hybrid DFT (HSE06) run on one added water molecule, intact or split into two hydroxyls, in amorphous In-Zn oxide (In:Zn = 1:3), mean over sites beside voids (remark: a learned potential made the glass; not checked against measurements, and a related check on crystals missed; the sites that gave a value needn't be typical) finished: energy as two hydroxyls less that as the whole molecule = -0.50 eV
DFT (r2SCAN) run on one added water molecule, intact or split into two hydroxyls, in amorphous Ga-Zn oxide (Ga:Zn = 1:1), at a site beside a void where it rests at charge 0 as two hydroxyls, with O bonded to Zn at 2.01 Å, Zn at 2.04 Å, Zn at 2.07 Å, and O bonded to Zn at 1.95 Å, Zn at 1.97 Å, Zn at 2.15 Å (remark: a learned potential made the glass; not checked against measurements, and a related check on crystals missed; one site in one model; includes a lasting rearrangement of the glass) finished: energy as two hydroxyls less that as the whole molecule = -0.79 eV